Computed values

Ca2SnO4 (Pbam, #55), Au(Sn), 1 out of 4; DFT-r2SCAN; net spin magnetic moment per cell 1 μ_B; maximum site-projected spin moment 0.332 μ_B
Ba2CoReO6 (Fm-3m, #225), V(Co)^0, 40-atom host supercell; DFT-PBEsol (remark: not the ground state); net spin magnetic moment per cell 7 μ_B; maximum site-projected spin moment 2.393 μ_B
Mg2CdZn2O5 (C2, #5), V(Mg)^0, 30-atom host supercell; BLYP; net spin magnetic moment per cell 2 μ_B; maximum site-projected spin moment 0.355 μ_B
CaOF (C2/m, #12), N(O), N doping level: 25%; vdW-DF-cx; net spin magnetic moment per cell 1 μ_B; maximum site-projected spin moment 0.638 μ_B
K2InBiCl6 (R3, #146), Sr(K) (site 2 of 2), 1 out of 8; DFT-r2SCAN; net spin magnetic moment per cell 1 μ_B; maximum site-projected spin moment 0.429 μ_B
Ba3NbFe2O9 (P-3m1), neutral Ba vacancy (site 1 of 2), 30-atom cell; DFT-HSE06; net spin magnetic moment per cell 16 μ_B; maximum site-projected spin moment 3.804 μ_B
Gd3BiO7 (Cmcm, #63), V(O)^0 (site 1 of 4), 44-atom host supercell; DFT-r2SCAN; net spin magnetic moment per cell 84 μ_B; maximum site-projected spin moment 6.755 μ_B
stannite Cu2CdSnS4, Pt(Cd), 1 out of 4; HISS (remark: doubtful); net spin magnetic moment per cell 2 μ_B
Na2Li2NpO5 (Cm), Pb substituting for Na (site 1 of 2), 1 in 8; DD-RSH-CAM; net spin magnetic moment per cell 5 μ_B; maximum site-projected spin moment 2.202 μ_B
Li3AlGa2O6 (C2/m), neutral Li vacancy (site 2 of 2), 36-atom cell; DFT-r2SCAN; net spin magnetic moment per cell 1 μ_B; maximum site-projected spin moment 0.112 μ_B
Sr2OI2 (Ibam), S substituting for I, 1 in 12; r2SCAN+rVV10; net spin magnetic moment per cell 1 μ_B; maximum site-projected spin moment 0.647 μ_B
Na3GaF6 (R-3, #148), Ge(Ga), 1 out of 4; BEEF-vdW; net spin magnetic moment per cell 1 μ_B; maximum site-projected spin moment 0.371 μ_B
Ca2BeN2 (I4/mmm), O substituting for N, 1 in 10; DD-r2SCANH (remark: doubtful); net spin magnetic moment per cell 0.250 μ_B; maximum site-projected spin moment 0.009 μ_B
defect antifluorite Li6CoO4, As(O), 1 out of 16; DFT-r2SCAN; net spin magnetic moment per cell 13 μ_B; maximum site-projected spin moment 2.587 μ_B
Ti4SnTe8 (R-3m, #166), C(i)^0, 26-atom host supercell; DFT (LDA) (remark: doubtful); net spin magnetic moment per cell 0.000 μ_B; maximum site-projected spin moment 0.000 μ_B
Li2CrO4 (R-3, #148), N(O) (site 3 of 4), 1 out of 24; PBEsol+SOC; net spin magnetic moment per cell 1.002 μ_B; maximum site-projected spin moment 0.489 μ_B; maximum on-site orbital magnetic moment (absolute value) 0.004 μ_B
cubic GaN, Cu(Ga), 1 out of 16; PBEsol+SOC; net spin magnetic moment per cell 1.994 μ_B; maximum site-projected spin moment 0.651 μ_B; maximum on-site orbital magnetic moment (absolute value) 0.086 μ_B
Mg5NiO6 (C2/m, #12), V(Mg)^0 (site 1 of 3), 36-atom host supercell; optPBE-vdW; net spin magnetic moment per cell 4 μ_B; maximum site-projected spin moment 1.218 μ_B
BaB2PbO6 (R-3, #148), N(O), 1 out of 24; DFT-PBEsol; net spin magnetic moment per cell 1 μ_B; maximum site-projected spin moment 0.475 μ_B
α-CaB2H8 (Fddd, #70), Ca(i)^0, 44-atom host supercell; DFT-PBEsol (remark: doubtful); net spin magnetic moment per cell 0.443 μ_B; maximum site-projected spin moment 0.034 μ_B
AcTlI, neutral Tl-on-I antisite in a sheet, 24-atom cell; BEEF-vdW; net spin magnetic moment per cell 2 μ_B
scheelite-type ZrSiO4, Sb(Si), 1 out of 8; WC; net spin magnetic moment per cell 0.997 μ_B; maximum site-projected spin moment 0.274 μ_B
Sc2Ni9Ga (P4/mmm), Zn substituting for Ni (site 3 of 4), 1 in 36; DFT-r2SCAN (remark: doubtful: two programs disagree under PBEsol); net spin magnetic moment per cell 6.566 μ_B
HgZn3Se3Te (P3m1, #156), Bi(Te), 1 out of 4; DFT-HSE06 (remark: doubtful); net spin magnetic moment per cell 0.005 μ_B; maximum site-projected spin moment 0.003 μ_B